DFT results

Task: estimate the PBEsol result for grain boundary diffusion of C along the Σ5 (310)[001] symmetric tilt grain boundary in fcc Ag (remark: the same calculation in r2SCAN missed its lab check).
Answer: E_seg relative to the most stable bulk Ag site (negative = bound) -0.61 eV